Calculations on Zn$_7$Co$_5$Sc (Imm2) with r²SCAN+SOC yield an anisotropy constant K of 0.53 MJ/m³, a MCA energy of 0.11 meV per magnetic atom, a magnetocrystalline anisotropy field μ₀H_A of 2.6 T, a magnetic hardness parameter κ of 1.62 and a theoretical (BH)_max of 50 kJ/m³.
With r²SCAN with HSE06 band edges, we obtain for La on Ba's site in BaAl(BO3)F2 (P-62c) (remark: further charges may be stable) a (-1/+1) charge transition level above the VBM of 7.14 eV, a (-1/+1) charge transition level below the CBM of 1.17 eV, a (-3/-1) charge transition level above the VBM of 7.85 eV and a (-3/-1) charge transition level below the CBM of 0.45 eV.
With r²SCAN+SOC, we obtain for TlFeS2 (C2/m) a Fe orbital magnetic moment (spin quantization axis along c) of 0.038 μB and a Fe orbital moment for magnetization along [1 0 0.82] of 0.035 μB.
With r²SCAN+SOC, we obtain for Mg$_2$Ba$_3$Sb$_4$ (C2/m) (remark: The undoped crystal's own electrons and holes change the coefficient by 10 μV/K or more up to 10²⁰ per cm³ at 300 K, up to 10²⁰ at 600 K and up to 10²⁰ at 900 K, and the second set's often at heavier doping and lower temperature too. Those values, of which some even have their sign reversed, hang on the overlap, and on giving electrons and holes the same relaxation time. r2SCAN can close a real gap. HSE06 gives these bands no gap) an undoped Seebeck coefficient along the second-best conducting direction at 300 K of 6 uV/K.
With r²SCAN+rVV10, we obtain for tetragonal TaAs (001) grown on tetragonal TeO$_2$ (100) an interface dipole barrier of 0.07 eV.
With r²SCAN with HSE06 band edges, we obtain for an iron interstitial defect in HfO$_2$ (Pca2$_1$) (remark: further charges may be stable) a (+3/+4) charge transition level above the VBM of 1.05 eV.
With DFT (r2SCAN), we obtain for In$_2$AuPt$_2$MgLa$_3$ (Amm2) an EFG V$_{zz}$ (Au) of -7.86 ×10²¹ V/m², a η$_Q$(Au) of 0.29, a size of the Au NMR quadrupolar coupling C$_Q$ of 104 MHz and a highest nuclear quadrupole resonance frequency of gold of 52.7 MHz.
With r²SCAN+SOC, we obtain for Fe$_2$Mn$_2$VTaGe$_2$ (P$\bar{4}$m2) a Mn orbital magnetic moment (spin quantization axis along c) of 0.023 μB, a Ta orbital moment for magnetization along [110] of -0.044 μB and a V orbital moment for magnetization along [110] of -0.030 μB.
With DFT (r2SCAN), we obtain for Sn$_4$Pt$_3$IrLa$_2$ (P$\bar{4}$m2) a size of the Ir NMR quadrupolar coupling C$_Q$ of 235 MHz and a highest nuclear quadrupole resonance frequency of iridium of 117 MHz.
Calculations on TaNiRuPt (Pmmm) with DFT (r2SCAN) yield an EFG V$_{zz}$ (Pt) of 14.2 ×10²¹ V/m² and a η$_Q$(Pt) of 0.54.
Calculations on Pt2B (Fddd) with DFT (r2SCAN) yield an EFG V$_{zz}$ (Pt) of 5.10 ×10²¹ V/m² and a η$_Q$(Pt) of 0.95.
With r²SCAN+SOC, we obtain for Sc5FeZn4 (P4/mmm) an anisotropy constant K of -0.076 MJ/m³ and a MCA energy of -0.086 meV per magnetic atom.
Calculations on Ni$_3$Fe$_2$ (Fdd2) with r²SCAN+SOC yield an anisotropy constant K of 0.18 MJ/m³, a MCA energy of 0.013 meV per magnetic atom, a magnetocrystalline anisotropy field μ₀H_A of 0.26 T, a magnetic hardness parameter κ of 0.28 and a theoretical (BH)_max of 304 kJ/m³.
With DFT (r2SCAN), we obtain for ReY$_3$C$_3$ (Cmcm) a density of states at the Fermi level with spin-orbit coupling of 0.31 per eV per atom.
Calculations on orthorhombic BeSiN$_2$ with DFT (r2SCAN) (remark: signs depend on the cell's orientation) yield a Pockels coefficient r$_{13}$ of -0.30 pm/V, a Pockels coefficient r$_{23}$ of -0.27 pm/V, a Pockels coefficient r$_{51}$ of -0.11 pm/V and a Pockels coefficient r$_{42}$ of -0.11 pm/V.
Calculations on Ir$_2$SrBa$_3$O$_9$ (C2/c) with DFT (r2SCAN) yield an EFG V$_{zz}$ (Ir) of 21.6 ×10²¹ V/m² and a η$_Q$(Ir) of 0.16.
Calculations on a native magnesium interstitial in wadsleyite (Mg$_2$SiO$_4$) (Imma) (Δμ at the growth limit of lowest defect ΔH$_f$) with r²SCAN with HSE06 band edges (remark: further charges may be stable) yield a formation energy (E$_F$ = E$_g$/2) of 2.83 eV.
Calculations on ZnNiP4O12 (C2/c) (at 600 K) with r²SCAN+U yield a κ$_{ph}$ ∥ a of 1.4 W/m-K, a κ$_L$ along b of 1.7 W/m-K and a lattice thermal conductivity along [001] of 1.4 W/m-K.
With DFT (r2SCAN), we obtain for Ga$_5$AuSc (P4/mmm) an EFG V$_{zz}$ (Au) of 3.23 ×10²¹ V/m², a η$_Q$(Au) of 0.00, a size of the Au NMR quadrupolar coupling C$_Q$ of 42.7 MHz and a highest nuclear quadrupole resonance frequency of gold of 21.3 MHz.
Calculations on GaPt$_9$Cr$_2$ (P4/mmm) with r²SCAN+SOC yield an anisotropy constant K of -0.99 MJ/m³ and a MCA energy of -0.55 meV per magnetic atom.
With DFT (r2SCAN), we obtain for InAuCu$_2$ (Pmmn) an EFG V$_{zz}$ (Au) of 1.88 ×10²¹ V/m² and a η$_Q$(Au) of 0.54.
Calculations on tetragonal Pb$_2$ZrTiO$_6$ (100) [perovskite (110)] grown on orthorhombic InBr (110) with r²SCAN+rVV10 yield an interface separation energy of 0.52 J/m2 and an interface dipole barrier of -2.16 eV.
Calculations on tetragonal AgGaS$_2$ (101) on chalcopyrite MgGeP$_2$ (101), coincidence cell 2 with r²SCAN+rVV10 with HSE06 band edges (remark: this method missed its lab check) yield a conduction band offset (AgGaS$_2$ relative to MgGeP$_2$) of -0.26 eV.
With DD-RSH-CAM, we obtain for the cadmium vacancy in CdCu$_2$GeTeS$_3$ (Cm) a (-2/0) charge transition level above the VBM of 0.47 eV and a (-2/0) charge transition level below the CBM of 1.05 eV.